compound  space group  case  theory  result  observed
cubic ScLa3Br3  Pm-3m  -  PET-OMat-S (machine-learned potential)  shear modulus (Hill average) 18.08 GPa; Young's modulus (Hill average) 46.16 GPa; elastic constant C11 70.12 GPa; elastic constant C12 16.62 GPa; elastic constant C44 13.84 GPa; Poisson's ratio (Hill average) 0.277  -
hexagonal W2TaN3  P-62c  -  MACE-MPA-0 (machine-learned potential)  shear modulus (Hill average) 164.1 GPa; Young's modulus (Hill average) 437.9 GPa; elastic constant C11 688.2 GPa; elastic constant C12 369.5 GPa; elastic constant C13 270.7 GPa; elastic constant C33 765.2 GPa  -
MgHg2ZnTe4  Pmm2  -  MACE-MPA-0 (machine-learned potential)  shear modulus (Hill average) 14.68 GPa; Young's modulus (Hill average) 38.83 GPa; Poisson's ratio (Hill average) 0.323; longitudinal speed of sound in a polycrystal 3.055 km/s; transverse speed of sound in a polycrystal 1.563 km/s; elastic Debye temperature 160.0 K  -
orthorhombic VTiW2O8  Cmm2  -  PET-OMAD-S (machine-learned potential)  shear modulus (Hill average) 115.0 GPa; Young's modulus (Hill average) 299.6 GPa; Poisson's ratio (Hill average) 0.302; longitudinal speed of sound in a polycrystal 7.209 km/s; transverse speed of sound in a polycrystal 3.837 km/s; elastic Debye temperature 582.3 K  -
tetragonal Sc2GaN3  I4/mmm  -  PBE  shear modulus (Hill average) 133.8 GPa; Young's modulus (Hill average) 326.2 GPa; elastic constant C11 391.1 GPa; elastic constant C12 54.35 GPa; elastic constant C13 130.8 GPa  -
tetragonal SnPb6Se7  I4/mmm  -  MACE-MPA-0 (machine-learned potential)  shear modulus (Hill average) 21.51 GPa; Young's modulus (Hill average) 55.48 GPa; elastic constant C11 71.34 GPa; elastic constant C12 43.80 GPa; elastic constant C13 16.54 GPa; elastic constant C33 99.02 GPa  -
trigonal ordered Ga0.5In0.5As0.5Sb0.5  P3m1  -  MACE-MPA-0 (machine-learned potential)  shear modulus (Hill average) 23.15 GPa; Young's modulus (Hill average) 59.86 GPa; elastic constant C11 79.07 GPa; elastic constant C12 36.39 GPa; elastic constant C13 25.56 GPa; elastic constant C33 101.4 GPa  -
trigonal In2Ti4CO  P-3m1  -  MACE-MPA-0 (machine-learned potential)  shear modulus (Hill average) 64.26 GPa; Young's modulus (Hill average) 166.8 GPa; elastic constant C11 212.2 GPa; elastic constant C12 90.10 GPa; elastic constant C13 95.60 GPa; elastic constant C33 253.9 GPa  -
tetragonal SnPbCs2F6  P4/mmm  -  SevenNet-0 (machine-learned potential)  shear modulus (Hill average) 15.98 GPa; Young's modulus (Hill average) 42.50 GPa; elastic constant C11 76.98 GPa; elastic constant C12 23.70 GPa; elastic constant C13 24.00 GPa; elastic constant C33 76.10 GPa  -
cubic lead titanium oxide  Pm-3m  -  PBE  shear modulus (Hill average) 91.00 GPa; Young's modulus (Hill average) 232.4 GPa; elastic constant C11 285.3 GPa; elastic constant C12 118.3 GPa; elastic constant C44 96.37 GPa  C11 = 234 GPa (cubic paraelectric, 783 K), C44 = 62 GPa (cubic paraelectric, 783 K); PbTiO3 (P4mm): Young's modulus = 81 GPa (298 K)
diamond-cubic germanium  Fd-3m  -  LDA  shear modulus (Hill average) 55.34 GPa; Young's modulus (Hill average) 132.5 GPa; elastic constant C11 127.9 GPa; elastic constant C12 45.31 GPa; elastic constant C44 67.32 GPa  shear modulus = 56.4 GPa (isotropic-solid value), Young's modulus = 138 GPa, C11 = 128.35 GPa (single crystal, 298 K), C12 = 48.3 GPa (single crystal, 298 K), C44 = 67.2 GPa (single crystal)
orthorhombic ordered Ta0.5Nb0.5O2  Cmmm  -  SevenNet-l3i5 (machine-learned potential)  shear modulus (Hill average) 69.47 GPa; Young's modulus (Hill average) 188.7 GPa; Poisson's ratio (Hill average) 0.358; longitudinal speed of sound in a polycrystal 6.396 km/s; transverse speed of sound in a polycrystal 3.009 km/s; elastic Debye temperature 438.1 K  -
rhombohedral PbSnSi6  R3m  -  GFN1-xTB (tight binding)  shear modulus (Hill average) 13.13 GPa; Young's modulus (Hill average) 35.99 GPa; elastic constant C11 93.12 GPa; elastic constant C12 43.93 GPa; elastic constant C13 21.54 GPa; elastic constant C33 68.24 GPa  -
cubic Ni2MnGe  Fm-3m  in the unit cell of MnNi2Sb  MACE-MPA-0 (machine-learned potential)  shear modulus (Hill average) 8.08 GPa; Young's modulus (Hill average) 23.38 GPa; elastic constant C11 74.31 GPa; elastic constant C12 73.24 GPa; elastic constant C44 24.43 GPa; Poisson's ratio (Hill average) 0.447  -
rhombohedral ordered W0.625Mo0.375  R32  -  EAM (force field)  shear modulus (Hill average) 127.2 GPa; Young's modulus (Hill average) 331.5 GPa; elastic constant C11 441.7 GPa; elastic constant C12 188.8 GPa; elastic constant C13 209.2 GPa; elastic constant C33 417.6 GPa  -
rhombohedral SnPbBr4  R-3m  -  rev-vdW-DF2  shear modulus (Hill average) 7.02 GPa; Young's modulus (Hill average) 18.32 GPa; elastic constant C11 29.29 GPa; elastic constant C12 12.21 GPa; elastic constant C13 11.13 GPa  -
L10 iron platinum  -  -  EAM (force field)  shear modulus (Hill average) 58.26 GPa; Young's modulus (Hill average) 160.2 GPa; elastic constant C11 318.3 GPa; elastic constant C12 140.6 GPa; elastic constant C13 193.7 GPa; elastic constant C33 237.6 GPa  -
anti-K2NiF4-type Bi2Ca4O  -  -  LDA  shear modulus (Hill average) 35.72 GPa; Young's modulus (Hill average) 87.42 GPa; elastic constant C11 111.0 GPa; elastic constant C12 25.67 GPa; elastic constant C13 26.67 GPa  -
trigonal ordered ZnTe0.5Se0.5  P3m1  -  MACE-MPA-0 (machine-learned potential)  shear modulus (Hill average) 21.52 GPa; Young's modulus (Hill average) 56.24 GPa; elastic constant C11 78.63 GPa; elastic constant C12 37.94 GPa; elastic constant C13 27.13 GPa; elastic constant C33 94.51 GPa  -
trigonal ordered In0.5Ga0.25Al0.25Sb  P3m1  -  PBEsol  shear modulus (Hill average) 23.10 GPa; Young's modulus (Hill average) 59.23 GPa; elastic constant C11 77.76 GPa; elastic constant C12 31.85 GPa; elastic constant C13 23.30 GPa; elastic constant C33 95.49 GPa  -
HfTiC2  P4/mmm  -  PET-OMat-S (machine-learned potential)  shear modulus (Hill average) 159.8 GPa; Young's modulus (Hill average) 390.2 GPa; elastic constant C11 444.5 GPa; elastic constant C12 145.4 GPa; elastic constant C13 110.0 GPa; elastic constant C33 478.5 GPa  -
cubic cobalt monogermanide  Pm-3m  -  SevenNet-l3i5 (machine-learned potential)  shear modulus (Hill average) 21.46 GPa; Young's modulus (Hill average) 62.03 GPa; elastic constant C11 200.0 GPa; elastic constant C12 184.5 GPa; elastic constant C44 41.26 GPa; Poisson's ratio (Hill average) 0.446  -
hexagonal ordered InSe0.5S0.5  P-6m2  -  PET-OMat-S+D3(BJ) (machine-learned potential)  shear modulus (Hill average) 16.01 GPa; Young's modulus (Hill average) 40.93 GPa; elastic constant C11 70.73 GPa; elastic constant C12 27.14 GPa; elastic constant C13 13.29 GPa; elastic constant C33 41.69 GPa  -
BaTiO3  Pm-3m  on the lattice of PbTiO3  LDA  shear modulus (Hill average) 143.5 GPa; Young's modulus (Hill average) 358.8 GPa; elastic constant C11 425.4 GPa; elastic constant C12 146.1 GPa; elastic constant C44 146.1 GPa  unstrained BaTiO3 (cubic, Pm-3m): Young's modulus = 120 GPa (ceramic, above Tc), C11 = 214 GPa, C12 = 140 GPa, C44 = 119 GPa; unstrained BaTiO3 (tetragonal, P4mm): shear modulus = 67 GPa (293 K, polycrystal average from single-crystal data)